Simulation summary

Task: estimate the PBEsol result for the (100) surface of HfTiCSi (Pmn21) (6.1 Å film).
Answer: work function 3.20 eV

Q: What does revPBE give for a (100)-oriented Ga<sub>3</sub>PAsSb surface (Imm2) (6.0 Å thin film)?
A: The work function is 4.59 eV.

Task: estimate the revPBE result for the (110) surface of CsCl-type LiPd (Pm-3m) (4.2 Å film).
Answer: work function 3.76 eV

Q: What does AM05 give for the (100) surface of MnP-type NiSi (Pnma) (10.2 Å film)?
A: The work function is 4.62 eV.
When NiSi (Pnma) is measured, the work function is 4.82 eV.

Task: estimate the r2SCAN result for the (110) surface of Al2Pd3 (I4/mmm) (6.5 Å film).
Answer: work function 4.81 eV

Task: estimate the LDA result for a sheet of Hf2TiSe6 (R-3) (1 layer) (remark: doubtful).
Answer: work function 5.49 eV

Q: What does PBEsol give for a (10-10)-oriented surface of dihafnium sulfide (Hf<sub>2</sub>S) (P6<sub>3</sub>/mmc) (8.7 Å thin film)?
A: The work function is 3.97 eV.

Q: What does LDA give for a (100)-oriented gamma-triphosphorus pentanitride surface (3.9 Å thin film)?
A: The work function is 5.34 eV.

Task: estimate the r2SCAN+rVV10 result for an ultrathin sheet of tantalum ditelluride (TaTe<sub>2</sub>) (R-3m) (thickness of 2 layers).
Answer: work function 4.56 eV

Task: estimate the PBE result for a (010)-oriented ordered Hf<sub>0.5</sub>Ti<sub>0.5</sub>Si<sub>2</sub> surface (Amm2) (7.2 Å thin film).
Answer: work function 4.49 eV

Q: What does PBE give for the (010) surface of TiTaAl4 (Amm2) (3.9 Å film)?
A: The work function is 4.16 eV.

Task: estimate the PBEsol result for a (100)-oriented TiGeSi surface (Fdd2) (6.1 Å thin film).
Answer: work function 4.07 eV

Q: What does r2SCAN+D4 give for an ultrathin sheet of AgBiPCl (R3m) (thickness of 3 layers) (remark: doubtful)?
A: The work function is 3.51 eV.

Q: What does PW91 give for a Ca atom occupying an Y lattice site in a sheet of YInSSe<sub>2</sub> (Ca doping level: 25%) (remark: doubtful)?
A: The work function is 7.30 eV.

Q: What does LDA give for a (100)-oriented YNi<sub>2</sub>Si<sub>2</sub> surface (I4/mmm) (7.9 Å thin film)?
A: The work function is 4.34 eV.

Q: What does rev-vdW-DF2 give for a (110)-oriented ordered Hf<sub>0.5</sub>Ti<sub>0.5</sub>C surface (P4/mmm) (11.2 Å thin film)?
A: The work function is 4.49 eV.

Q: What does PBEsol give for a (001)-cut slab of Nb<sub>3</sub>Au<sub>2</sub> (thickness of about 8 Å, with substitution of the outermost Au by Hg)?
A: The work function is 4.64 eV.

Q: What does PBEsol give for a sheet of TiSTe (P3m1) (4 layers)?
A: The work function is 5.21 eV.

Q: What does PBEsol give for the (100) surface of MnFeNi2 (I-4m2) (5.2 Å film) (remark: not the ground state)?
A: The work function is 4.58 eV.

Q: What does PBE+D4 give for a (001)-oriented ordered In<sub>0.5</sub>Ga<sub>0.5</sub>Bi surface (P-4m2) (9.5 Å thin film) (remark: doubtful: the k-mesh, or the interpolation on it, may be too coarse)?
A: The work function is 4.31 eV.

Q: What does PBEsol+D3(BJ) give for a (010)-oriented SnSi<sub>2</sub>CGe<sub>2</sub> surface (Imm2) (5.8 Å thin film)?
A: The work function is 4.91 eV.

Q: What does PBEsol give for a (10-10)-oriented α-silver gallium oxide surface (R-3m) (3.5 Å thin film)?
A: The work function is 5.86 eV.

Q: What does r2SCAN give for a (10-10)-oriented hcp palladium surface (P6<sub>3</sub>/mmc) (11.8 Å thin film) (remark: doubtful)?
A: The work function is 5.16 eV.
As measured, Pd (Fm-3m) has a work function of 4.99 eV (Richardson value, thermionic emission).

Q: What does PBE+D3(BJ) give for an ultrathin sheet of HfSeTe (P3m1) (thickness of 2 layers) (remark: doubtful)?
A: The work function is 4.83 eV.